DFT results

According to r²SCAN, sodium selenite in P21/c has a field gradient Vzz (Se) of -35.0 ×10²¹ V/m² and a field gradient's asymmetry (Se) of 0.03. According to r²SCAN, ScTiSbO6 in P-31c has a field gradient Vzz (Sc) of 0.05 ×10²¹ V/m², a field gradient's asymmetry (Sc) of 0.00, a quadrupole coupling size (Sc) of 0.266 MHz, a highest NQR line (Sc) of 0.057 MHz, a field gradient Vzz (Ti) of 1.99 ×10²¹ V/m² and a field gradient's asymmetry (Ti) of 0.00.